Relaxed structures from a DFT study of these cases:
- an O dangling bond (backed by one Si) with added F near the interface of SiO2 on Si0.75Ge0.25(001) strained to Si
- an O dangling bond (backed by one Si) near the interface of SiO2 on Si0.75Ge0.25(001) strained to Si

They can include metastable forms and reference structures, such as a clean host or a free molecule. Learned potentials proposed many of the starting structures, and made any amorphous part.

A periodic cell (FGe20H5O69Si113), relaxed in r2SCAN:
208
Lattice="10.8886 0 0 0 10.8886 0 0.5327 0.1803 30.2467" pbc="T T T"
O 2.822 8.208 0.151
O 8.328 2.719 0.262
Si 4.414 4.119 0.621
Si 1.664 7.111 0.591
Si 3.947 9.328 0.623
Si 1.29 1.299 0.71
Si 9.153 9.114 0.744
Si 7.255 1.573 0.776
Si 7.46 7.388 0.76
Si 9.433 3.794 0.857
Si 2.821 5.42 1.835
Si 5.587 8.212 1.941
Si 2.835 0.052 1.964
Si 8.316 5.537 1.983
Si 0.103 8.21 1.966
Si 5.684 2.78 2.055
Si 8.3 10.856 2.099
Si 0.05 2.618 2.182
Si 4.219 1.412 3.325
Si 1.509 4.081 3.315
Si 4.209 6.781 3.254
Si 1.478 9.564 3.338
Si 6.997 4.159 3.405
Si 9.706 6.816 3.379
Si 6.858 9.557 3.409
Si 9.62 1.284 3.522
Si 2.875 8.179 4.648
Si 2.879 2.768 4.709
Ge 5.532 5.455 4.747
Si 8.302 8.195 4.712
Ge 5.513 0.029 4.787
Si 8.314 2.762 4.781
Ge 0.146 5.418 4.758
Ge 0.131 10.826 4.841
Ge 1.524 1.402 6.15
Ge 1.541 6.842 6.127
Ge 6.948 6.846 6.145
Si 4.158 9.506 6.137
Ge 6.934 1.416 6.176
Si 4.192 4.084 6.158
Si 9.667 4.066 6.177
Si 9.615 9.484 6.191
Si 5.55 2.762 7.549
Si 8.306 5.434 7.52
Si 2.87 5.452 7.541
Si 5.546 8.199 7.526
Si 11.007 8.158 7.531
Si 2.847 10.878 7.529
Si 8.295 10.891 7.546
Si 11.018 2.73 7.556
Si 4.187 1.384 8.871
Si 9.64 1.375 8.917
Si 1.515 4.074 8.893
Si 6.951 4.088 8.899
Si 4.207 6.835 8.909
Si 9.654 6.795 8.881
Si 1.48 9.519 8.887
Si 6.918 9.539 8.894
Si 8.296 8.165 10.219
Si 2.882 2.742 10.27
Si 8.3 2.749 10.292
Ge 5.574 5.442 10.29
Ge 11.003 5.405 10.272
Si 2.851 8.203 10.274
Ge 5.525 10.913 10.269
Ge 10.996 10.863 10.295
Si 9.596 9.475 11.645
Ge 1.533 1.374 11.68
Ge 6.891 1.418 11.703
Si 4.219 4.07 11.693
Si 9.656 4.065 11.706
Ge 1.513 6.794 11.672
Ge 6.977 6.834 11.697
Si 4.165 9.57 11.683
Si 10.935 8.104 13.007
Si 5.556 8.238 12.998
Si 8.222 10.824 12.987
Si 11.037 2.718 13.05
Si 2.91 5.433 13.068
Si 8.334 5.432 13.097
Si 2.857 10.905 13.135
Si 5.535 2.783 13.161
Si 9.603 1.287 14.253
Si 1.417 9.43 14.315
Si 1.552 4.058 14.408
Si 4.267 6.888 14.372
Si 6.878 9.528 14.431
Si 6.975 4.134 14.503
Si 9.645 6.801 14.5
Si 4.183 1.42 14.562
Si 10.894 10.748 15.587
Si 8.369 2.649 15.704
Si 2.805 8.16 15.701
Ge 11.088 5.412 15.817
Ge 5.768 5.74 15.841
Si 8.27 8.219 15.807
Si 3.023 2.974 15.944
Ge 5.578 10.918 15.908
O 1.072 0.891 16.29
Si 10.071 3.618 16.981
Si 4.205 4.603 17.079
Si 1.813 6.576 17.12
Si 3.955 9.613 17.097
Si 9.417 9.755 17.102
Si 7.296 1.161 17.159
Si 0.806 2.007 17.434
O 2.313 2.625 17.446
Ge 6.936 7.177 17.5
O 3.024 5.605 17.651
O 8.368 10.906 17.658
H 3.025 10.537 17.805
O 5.01 3.977 18.349
H 9.644 3.978 18.345
O 1.105 7.216 18.439
O 9.991 8.967 18.427
O 6.797 2.009 18.464
Si 5.337 8.561 18.611
O 11.201 1.206 18.754
Si 6.309 3.408 19.114
O 7.537 4.475 19.16
O 9.591 6.408 19.176
Si 10.628 7.667 19.168
Si 8.008 6.028 19.38
O 5.941 9.845 19.464
O 4.747 7.526 19.752
Si 10.915 1.207 20.337
O 5.82 3.122 20.612
O 9.329 1.157 20.708
O 11.032 8.114 20.669
O 0.666 2.577 20.897
O 0.702 10.75 20.945
O 4.66 0.782 21.028
O 7.761 6.34 20.969
Si 5.644 10.393 20.965
O 3.247 2.926 21.29
Si 4.559 7.655 21.361
Si 4.73 2.33 21.492
Si 10.938 9.422 21.616
O 7.043 10.873 21.59
O 1.564 4.957 21.682
O 3.033 7.245 21.711
Si 8.599 0.244 21.848
Si 1.773 3.352 21.753
O 4.925 9.184 21.779
O 9.362 9.706 21.882
O 5.523 6.657 22.176
Si 7.024 6.113 22.403
Si 2.344 6.071 22.584
O 7.011 4.551 22.853
O 5.242 2.521 23.012
O 0.807 9.16 23.008
O 8.756 0.984 23.266
O 3.496 5.242 23.343
F 1.602 1.571 23.421
O 1.5 3.017 23.375
O 7.694 6.975 23.601
O 1.359 6.698 23.687
Si 6.233 3.511 23.838
Si 0.668 8.068 24.191
O 10.016 7.746 24.458
Si 8.125 1.225 24.729
O 7.244 2.581 24.685
O 5.371 4.381 24.891
Si 3.952 5.148 24.885
Si 8.584 7.225 24.931
O 7.227 10.819 25.151
O 4.123 6.639 25.483
O 1.339 8.629 25.528
O 2.801 4.324 25.634
O 9.367 1.451 25.736
O 8.73 5.819 25.739
O 7.972 8.375 25.904
O 5.46 8.882 25.969
H 2.83 10.601 26.074
Si 6.916 9.58 26.161
O 0.783 2.72 26.38
Si 4.569 7.687 26.631
Si 2.151 9.444 26.665
Si 2.061 3.593 26.848
Si 10.19 2.257 26.865
O 9.368 3.619 27.212
Si 8.984 5.198 27.216
O 3.258 8.399 27.268
O 3.137 2.616 27.56
O 5.314 4.158 27.645
O 5.413 6.842 27.739
O 6.973 10.206 27.661
O 1.114 9.969 27.795
O 1.636 4.757 27.881
O 10.202 6.042 27.904
O 5.395 1.455 27.964
O 10.375 1.209 28.097
O 7.62 5.379 28.059
Si 4.585 2.827 28.237
Si 6.034 5.458 28.319
Si 6.175 0.247 28.721
Si 0.581 5.55 28.796
Si 11.038 10.788 28.802
O 9.924 9.772 29.414
O 1.378 6.767 29.505
O 5.12 10.203 29.527
H 7.713 7.329 29.572
O 7.228 0.951 29.716
O 4.435 3.124 29.828
O 10.89 4.511 29.878
O 5.768 5.382 29.925
H 2.345 2.434 29.975
O 0.97 0.363 30.111

A periodic cell (FGe20H5O69Si113), relaxed in r2SCAN:
208
Lattice="10.8886 0 0 0 10.8886 0 0.5327 0.1803 30.2467" pbc="T T T"
O 2.823 8.206 0.152
O 8.328 2.717 0.261
Si 4.417 4.119 0.617
Si 1.666 7.109 0.592
Si 3.947 9.326 0.625
Si 1.292 1.293 0.704
Si 9.155 9.11 0.747
Si 7.256 1.569 0.775
Si 7.461 7.385 0.762
Si 9.434 3.792 0.856
Si 2.824 5.418 1.834
Si 5.588 8.21 1.942
Si 2.835 0.05 1.965
Si 8.317 5.534 1.983
Si 0.105 8.207 1.967
Si 5.685 2.778 2.052
Si 8.302 10.853 2.1
Si 0.052 2.614 2.176
Si 4.22 1.411 3.323
Si 1.51 4.078 3.312
Si 4.209 6.779 3.254
Si 1.478 9.562 3.339
Si 6.997 4.157 3.404
Si 9.707 6.814 3.379
Si 6.859 9.556 3.409
Si 9.622 1.283 3.521
Si 2.876 8.177 4.648
Si 2.88 2.767 4.708
Ge 5.532 5.453 4.747
Si 8.302 8.193 4.712
Ge 5.513 0.029 4.787
Si 8.315 2.761 4.779
Ge 0.147 5.415 4.757
Ge 0.132 10.825 4.841
Ge 1.524 1.401 6.149
Ge 1.541 6.84 6.127
Ge 6.948 6.845 6.145
Si 4.158 9.505 6.136
Ge 6.934 1.415 6.175
Si 4.192 4.084 6.157
Si 9.667 4.065 6.177
Si 9.615 9.483 6.191
Si 5.55 2.762 7.549
Si 8.306 5.434 7.519
Si 2.87 5.452 7.54
Si 5.546 8.199 7.526
Si 11.007 8.157 7.53
Si 2.847 10.877 7.529
Si 8.295 10.891 7.546
Si 11.018 2.729 7.556
Si 4.186 1.385 8.87
Si 9.64 1.375 8.916
Si 1.514 4.074 8.893
Si 6.951 4.088 8.899
Si 4.206 6.835 8.909
Si 9.653 6.795 8.88
Si 1.48 9.519 8.886
Si 6.917 9.539 8.893
Si 8.296 8.166 10.218
Si 2.882 2.742 10.27
Si 8.3 2.749 10.292
Ge 5.573 5.442 10.29
Ge 11.003 5.406 10.271
Si 2.851 8.204 10.275
Ge 5.524 10.913 10.269
Ge 10.995 10.863 10.295
Si 9.595 9.476 11.645
Ge 1.532 1.375 11.68
Ge 6.889 1.419 11.702
Si 4.218 4.071 11.693
Si 9.655 4.067 11.706
Ge 1.513 6.795 11.673
Ge 6.976 6.835 11.697
Si 4.164 9.571 11.683
Si 10.934 8.105 13.006
Si 5.555 8.239 12.998
Si 8.22 10.825 12.986
Si 11.036 2.72 13.05
Si 2.909 5.434 13.069
Si 8.333 5.434 13.097
Si 2.856 10.908 13.136
Si 5.533 2.784 13.162
Si 9.6 1.29 14.252
Si 1.416 9.432 14.314
Si 1.551 4.059 14.41
Si 4.266 6.889 14.372
Si 6.876 9.531 14.431
Si 6.973 4.136 14.503
Si 9.644 6.804 14.5
Si 4.181 1.422 14.563
Si 10.891 10.752 15.584
Si 8.367 2.652 15.705
Si 2.802 8.162 15.7
Ge 11.086 5.414 15.819
Ge 5.767 5.742 15.841
Si 8.269 8.222 15.806
Si 3.02 2.975 15.948
Ge 5.575 10.921 15.909
O 1.07 0.895 16.287
Si 10.069 3.621 16.983
Si 4.202 4.607 17.08
Si 1.81 6.58 17.121
Si 3.955 9.612 17.097
Si 9.414 9.762 17.099
Si 7.292 1.167 17.16
Si 0.802 2.006 17.435
O 2.31 2.625 17.451
Ge 6.94 7.176 17.5
O 3.022 5.609 17.652
O 8.365 10.911 17.657
H 3.025 10.534 17.808
H 9.641 3.984 18.347
O 5.009 3.985 18.352
O 1.103 7.224 18.439
O 9.989 8.976 18.422
O 6.794 2.015 18.466
Si 5.34 8.559 18.608
O 11.193 1.194 18.749
Si 6.307 3.415 19.116
O 7.538 4.479 19.165
O 9.593 6.425 19.195
Si 10.632 7.683 19.172
Si 8.011 6.033 19.388
O 5.943 9.846 19.457
O 4.753 7.527 19.752
Si 10.905 1.238 20.333
O 5.811 3.13 20.613
O 9.321 1.184 20.71
O 11.049 8.156 20.661
O 0.649 2.635 20.841
O 4.659 0.782 21.018
O 7.757 6.34 20.976
Si 5.647 10.396 20.957
O 0.703 10.803 20.981
O 3.246 2.916 21.336
Si 4.561 7.659 21.361
Si 4.737 2.324 21.498
O 1.577 4.976 21.622
Si 10.944 9.454 21.62
O 7.043 10.885 21.58
Si 1.762 3.371 21.726
O 3.034 7.261 21.71
Si 8.595 0.262 21.847
O 4.934 9.187 21.776
O 9.364 9.727 21.876
O 5.518 6.656 22.18
Si 7.018 6.112 22.409
Si 2.333 6.075 22.558
O 7.005 4.55 22.863
O 5.262 2.5 23.015
O 0.804 9.175 23.014
O 8.741 0.994 23.27
O 1.599 2.829 23.309
O 3.477 5.243 23.331
F 11.13 3.246 23.605
O 7.686 6.975 23.606
O 1.336 6.696 23.654
Si 6.231 3.507 23.846
Si 0.661 8.065 24.181
O 10.008 7.756 24.451
Si 8.12 1.228 24.738
O 7.242 2.588 24.706
O 5.346 4.371 24.884
Si 3.93 5.145 24.873
Si 8.582 7.225 24.932
O 7.221 10.819 25.155
O 4.11 6.632 25.48
O 1.342 8.605 25.523
O 2.772 4.323 25.618
O 9.365 1.444 25.742
O 8.736 5.819 25.736
O 7.97 8.373 25.907
O 5.457 8.875 25.962
H 2.82 10.59 26.062
Si 6.911 9.577 26.16
O 0.787 2.702 26.403
Si 4.566 7.681 26.625
Si 2.145 9.432 26.658
Si 2.062 3.588 26.849
Si 10.187 2.25 26.872
O 9.369 3.616 27.211
Si 8.99 5.198 27.213
O 3.257 8.396 27.267
O 3.153 2.618 27.545
O 5.332 4.154 27.641
O 5.413 6.837 27.731
O 6.968 10.196 27.662
O 1.104 9.962 27.783
O 1.648 4.75 27.889
O 10.213 6.038 27.896
O 5.403 1.453 27.963
O 10.363 1.201 28.105
O 7.629 5.386 28.059
Si 4.596 2.827 28.232
Si 6.042 5.458 28.315
Si 6.177 0.242 28.722
Si 0.587 5.546 28.796
Si 11.036 10.779 28.799
O 9.926 9.762 29.416
O 1.381 6.765 29.506
O 5.118 10.203 29.529
H 7.715 7.329 29.573
O 7.232 0.944 29.717
O 4.437 3.127 29.821
O 10.888 4.51 29.876
O 5.771 5.383 29.921
H 2.35 2.427 29.97
O 0.979 0.353 30.102

A periodic cell (FGe20H5O69Si113, charge -1, net moment 1 μB), relaxed in r2SCAN:
208
Lattice="10.8886 0 0 0 10.8886 0 0.5327 0.1803 30.2467" pbc="T T T"
O 2.827 8.197 0.157
O 8.331 2.714 0.261
Si 4.421 4.11 0.617
Si 1.667 7.098 0.582
Si 3.95 9.32 0.62
Si 1.294 1.289 0.7
Si 9.162 9.113 0.734
Si 7.258 1.567 0.772
Si 9.442 3.787 0.846
Si 7.467 7.384 0.753
Si 2.825 5.41 1.831
Si 5.591 8.204 1.938
Si 2.837 0.045 1.961
Si 8.322 5.531 1.975
Si 0.107 8.202 1.958
Si 5.69 2.774 2.055
Si 8.304 10.85 2.096
Si 0.05 2.604 2.175
Si 4.222 1.406 3.323
Si 1.509 4.07 3.309
Si 4.21 6.773 3.251
Si 1.48 9.556 3.335
Si 7.002 4.155 3.403
Si 9.708 6.811 3.374
Si 6.861 9.551 3.405
Si 9.62 1.278 3.522
Si 2.877 8.172 4.647
Si 2.88 2.761 4.707
Ge 5.534 5.449 4.746
Si 8.303 8.189 4.711
Si 8.316 2.757 4.781
Ge 0.147 5.41 4.754
Ge 0.132 10.819 4.839
Ge 5.514 10.911 4.786
Ge 1.524 1.397 6.15
Ge 1.54 6.835 6.126
Ge 6.948 6.842 6.145
Si 4.158 9.5 6.137
Ge 6.933 1.411 6.176
Si 4.191 4.079 6.158
Si 9.668 4.061 6.179
Si 9.614 9.479 6.192
Si 2.869 5.447 7.542
Si 8.305 5.43 7.522
Si 5.545 8.195 7.529
Si 11.006 8.152 7.532
Si 2.847 10.872 7.531
Si 8.294 10.887 7.548
Si 11.017 2.726 7.559
Si 5.548 2.757 7.551
Si 4.184 1.38 8.874
Si 9.638 1.371 8.919
Si 1.512 4.071 8.898
Si 6.948 4.084 8.902
Si 4.204 6.831 8.912
Si 9.651 6.79 8.884
Si 1.477 9.514 8.889
Si 6.915 9.536 8.897
Si 8.293 8.161 10.223
Si 2.879 2.738 10.274
Si 8.296 2.746 10.296
Ge 5.57 5.438 10.295
Ge 11 5.402 10.278
Si 2.848 8.199 10.278
Ge 5.521 10.909 10.275
Ge 10.993 10.859 10.299
Ge 1.528 1.372 11.686
Ge 6.886 1.418 11.709
Si 4.214 4.067 11.7
Si 9.65 4.062 11.713
Ge 1.509 6.794 11.68
Ge 6.973 6.832 11.704
Si 9.59 9.473 11.651
Si 4.16 9.565 11.689
Si 10.93 8.104 13.016
Si 5.55 8.234 13.006
Si 8.215 10.822 12.992
Si 11.03 2.715 13.058
Si 2.903 5.429 13.075
Si 8.328 5.43 13.107
Si 2.852 10.903 13.142
Si 5.531 2.784 13.171
Si 9.593 1.285 14.261
Si 1.41 9.433 14.326
Si 1.545 4.056 14.417
Si 4.262 6.88 14.38
Si 6.872 9.528 14.438
Si 6.968 4.136 14.519
Si 9.639 6.801 14.509
Si 4.176 1.419 14.569
Si 10.888 10.754 15.603
Si 8.366 2.649 15.716
Si 2.798 8.156 15.702
Ge 11.079 5.408 15.828
Si 8.262 8.22 15.813
Ge 5.761 5.743 15.861
Ge 5.569 10.916 15.915
Si 3.013 2.971 15.956
O 1.058 0.911 16.288
Si 10.068 3.616 16.997
Si 4.197 4.597 17.098
Si 1.804 6.577 17.129
Si 3.943 9.609 17.1
Si 9.41 9.755 17.114
Si 7.284 1.164 17.172
O 2.308 2.621 17.45
Si 0.798 2.002 17.468
Ge 6.927 7.192 17.515
O 3.018 5.609 17.644
O 8.351 10.899 17.653
H 3 10.543 17.775
H 9.617 3.989 18.347
O 5.004 3.968 18.355
O 1.095 7.233 18.432
O 9.974 8.954 18.424
O 6.786 2.013 18.465
Si 5.322 8.58 18.635
O 11.167 1.189 18.753
Si 6.293 3.403 19.146
O 7.521 4.478 19.148
O 9.582 6.395 19.138
Si 10.616 7.656 19.178
Si 8.006 6.02 19.383
O 5.886 9.888 19.462
O 4.759 7.524 19.755
Si 10.917 1.222 20.366
O 5.827 3.119 20.637
O 9.311 1.133 20.7
O 10.989 8.093 20.678
O 0.663 2.58 20.886
O 0.67 10.712 20.902
O 7.773 6.35 20.961
Si 5.594 10.426 20.982
O 4.638 0.825 21.053
O 3.276 3.089 21.368
Si 4.531 7.652 21.372
Si 4.683 2.383 21.536
O 1.598 4.886 21.599
Si 10.921 9.414 21.619
O 7.022 10.843 21.589
O 3.028 7.195 21.69
Si 8.579 0.233 21.842
O 4.865 9.199 21.762
O 9.345 9.696 21.909
Si 1.726 3.144 22.031
O 5.554 6.709 22.186
Si 7.041 6.137 22.405
Si 2.325 5.966 22.526
F 1.959 1.677 22.805
O 7.032 4.579 22.857
O 5.299 2.518 23.038
O 0.8 9.14 23
O 8.722 0.984 23.258
O 3.546 5.257 23.332
O 1.039 3.705 23.431
O 7.737 6.999 23.591
O 1.397 6.673 23.658
Si 6.261 3.534 23.845
Si 0.716 8.028 24.166
O 10.068 7.722 24.506
Si 8.124 1.243 24.724
O 7.28 2.621 24.715
O 5.415 4.418 24.903
Si 3.974 5.153 24.862
Si 8.616 7.233 24.928
O 7.213 10.846 25.168
O 4.121 6.634 25.506
O 1.401 8.608 25.5
O 2.868 4.293 25.643
O 9.375 1.431 25.733
O 8.708 5.829 25.752
O 7.999 8.397 25.891
O 5.479 8.874 25.975
H 2.847 10.609 26.087
Si 6.929 9.586 26.151
O 0.805 2.695 26.371
Si 4.582 7.683 26.634
Si 2.173 9.434 26.645
Si 10.207 2.248 26.84
Si 2.077 3.581 26.82
O 9.392 3.614 27.203
Si 8.986 5.188 27.207
O 3.284 8.411 27.286
O 3.128 2.607 27.587
O 5.317 4.147 27.658
O 6.983 10.194 27.667
O 5.431 6.839 27.75
O 1.113 9.945 27.774
O 1.632 4.749 27.853
O 10.195 6.035 27.916
O 5.396 1.446 27.968
O 10.388 1.207 28.089
O 7.63 5.348 28.077
Si 4.582 2.817 28.238
Si 6.043 5.448 28.316
Si 6.181 0.237 28.714
Si 0.588 5.535 28.777
Si 11.053 10.781 28.775
O 9.936 9.774 29.411
O 1.387 6.749 29.5
O 5.127 10.197 29.532
H 7.716 7.321 29.567
O 7.228 0.942 29.721
O 4.447 3.107 29.837
O 10.91 4.499 29.878
O 5.773 5.376 29.929
H 2.355 2.442 29.988
O 0.996 0.351 30.087

A periodic cell (FGe20H5O69Si113, net moment 2 μB), relaxed in r2SCAN:
208
Lattice="10.8886 0 0 0 10.8886 0 0.5327 0.1803 30.2467" pbc="T T T"
O 2.826 8.2 0.157
O 8.335 2.713 0.263
Si 4.422 4.111 0.596
Si 1.666 7.099 0.565
Si 3.953 9.322 0.604
Si 1.291 1.284 0.679
Si 7.463 7.379 0.738
Si 9.157 9.111 0.714
Si 7.259 1.566 0.757
Si 9.448 3.789 0.834
Si 2.827 5.411 1.826
Si 5.593 8.203 1.93
Si 2.836 0.046 1.952
Si 5.687 2.775 2.047
Si 8.319 5.531 1.969
Si 0.103 8.204 1.951
Si 8.307 10.847 2.091
Si 0.061 2.606 2.166
Si 4.21 6.775 3.238
Si 4.221 1.406 3.31
Si 1.512 4.073 3.299
Si 1.48 9.557 3.319
Si 7 4.154 3.389
Si 9.707 6.812 3.363
Si 6.862 9.55 3.395
Si 9.623 1.283 3.505
Si 2.876 8.172 4.647
Si 2.88 2.761 4.706
Ge 0.149 5.412 4.75
Ge 5.535 5.453 4.742
Si 8.304 8.188 4.711
Si 8.315 2.758 4.779
Ge 0.133 10.819 4.834
Ge 5.515 10.913 4.78
Ge 1.522 1.395 6.141
Si 4.194 4.081 6.147
Ge 1.54 6.834 6.12
Ge 6.947 6.841 6.14
Si 4.161 9.502 6.128
Ge 6.933 1.409 6.169
Si 9.67 4.063 6.169
Si 9.617 9.481 6.184
Si 2.871 5.447 7.544
Si 8.307 5.429 7.525
Si 5.544 8.196 7.531
Si 11.009 8.153 7.535
Si 2.848 10.872 7.533
Si 11.017 2.726 7.56
Si 5.55 2.758 7.553
Si 8.295 10.887 7.55
Si 4.184 1.382 8.87
Si 9.638 1.372 8.916
Si 1.515 4.07 8.894
Si 6.95 4.085 8.899
Si 4.205 6.831 8.909
Si 9.652 6.792 8.882
Si 1.48 9.515 8.887
Si 6.916 9.536 8.895
Si 8.292 8.16 10.231
Si 2.88 2.737 10.283
Si 8.297 2.745 10.304
Ge 5.573 5.44 10.302
Ge 11.003 5.404 10.284
Si 2.848 8.198 10.287
Ge 5.523 10.911 10.281
Ge 10.995 10.86 10.305
Ge 1.528 1.371 11.689
Ge 6.884 1.419 11.712
Si 4.216 4.068 11.701
Si 9.651 4.063 11.714
Ge 1.51 6.793 11.685
Ge 6.974 6.831 11.709
Si 9.592 9.474 11.652
Si 4.162 9.566 11.691
Si 10.93 8.105 13.026
Si 5.551 8.234 13.019
Si 8.215 10.822 13
Si 11.03 2.714 13.07
Si 2.905 5.428 13.086
Si 8.33 5.429 13.118
Si 5.532 2.785 13.183
Si 2.853 10.903 13.152
Si 9.591 1.286 14.267
Si 1.412 9.433 14.331
Si 1.545 4.055 14.425
Si 4.261 6.879 14.388
Si 6.875 9.529 14.446
Si 6.97 4.137 14.529
Si 9.64 6.801 14.517
Si 4.177 1.419 14.573
Si 10.888 10.755 15.612
Si 8.369 2.649 15.73
Si 2.798 8.155 15.713
Ge 11.08 5.407 15.841
Si 8.265 8.221 15.826
Ge 5.763 5.747 15.873
Ge 5.57 10.918 15.925
Si 3.015 2.971 15.968
O 1.057 0.923 16.28
Si 10.07 3.616 17.012
Si 4.2 4.598 17.111
Si 1.805 6.579 17.144
Si 3.944 9.611 17.106
Si 9.414 9.755 17.13
Si 7.284 1.164 17.187
Si 0.801 1.999 17.478
O 2.311 2.618 17.456
Ge 6.93 7.191 17.525
O 3.019 5.609 17.651
O 8.35 10.897 17.658
H 2.997 10.546 17.775
O 5.008 3.966 18.36
H 9.62 3.991 18.361
O 1.095 7.235 18.441
O 9.977 8.952 18.433
O 6.786 2.013 18.475
Si 5.322 8.581 18.644
O 11.166 1.173 18.75
O 7.523 4.476 19.149
O 9.583 6.394 19.14
Si 6.295 3.403 19.16
Si 10.616 7.655 19.194
Si 8.01 6.016 19.394
O 5.882 9.892 19.462
O 4.755 7.522 19.753
Si 10.919 1.213 20.369
O 5.827 3.122 20.648
O 9.313 1.122 20.696
O 10.986 8.09 20.692
O 0.665 2.576 20.873
O 0.676 10.706 20.904
O 7.772 6.35 20.966
Si 5.595 10.424 20.988
O 4.643 0.826 21.058
O 3.275 3.086 21.369
Si 4.524 7.649 21.373
Si 4.682 2.382 21.546
O 1.594 4.883 21.591
Si 10.928 9.414 21.633
O 7.028 10.828 21.59
O 3.021 7.192 21.684
Si 8.581 0.231 21.846
O 4.86 9.196 21.759
O 9.355 9.7 21.929
Si 1.722 3.141 22.027
O 5.549 6.706 22.181
Si 7.035 6.136 22.409
Si 2.32 5.961 22.521
F 1.95 1.674 22.801
O 7.031 4.579 22.86
O 5.297 2.518 23.047
O 0.814 9.138 23.009
O 8.715 1.001 23.253
O 3.546 5.255 23.323
O 1.032 3.704 23.425
O 7.727 7.003 23.592
O 1.398 6.665 23.66
Si 6.26 3.536 23.851
Si 0.717 8.018 24.168
O 10.066 7.716 24.495
Si 8.122 1.248 24.721
O 7.278 2.626 24.726
O 5.413 4.425 24.905
Si 3.973 5.159 24.853
Si 8.614 7.233 24.922
O 7.213 10.848 25.163
O 4.117 6.64 25.498
O 1.39 8.589 25.514
O 2.866 4.301 25.637
O 9.373 1.428 25.733
O 8.705 5.828 25.747
O 8.004 8.397 25.89
O 5.481 8.876 25.967
Si 6.933 9.585 26.14
H 2.836 10.605 26.066
O 0.804 2.695 26.363
Si 4.583 7.687 26.623
Si 2.173 9.431 26.638
Si 10.207 2.249 26.832
Si 2.076 3.58 26.807
O 9.395 3.615 27.205
Si 8.984 5.187 27.199
O 3.291 8.418 27.286
O 3.127 2.605 27.577
O 5.318 4.147 27.654
O 5.432 6.842 27.742
O 6.987 10.192 27.661
O 1.124 9.947 27.779
O 1.633 4.743 27.85
O 10.192 6.038 27.912
O 5.398 1.448 27.964
O 10.392 1.212 28.089
O 7.633 5.348 28.077
Si 4.58 2.818 28.224
Si 6.044 5.452 28.302
Si 6.184 0.238 28.698
Si 0.588 5.536 28.762
Si 11.051 10.781 28.764
O 9.93 9.771 29.397
O 1.388 6.751 29.489
O 5.13 10.2 29.526
H 7.709 7.315 29.554
O 7.229 0.939 29.714
O 4.44 3.107 29.828
O 10.915 4.509 29.878
O 5.771 5.38 29.921
H 2.353 2.425 29.957
O 0.975 0.341 30.098
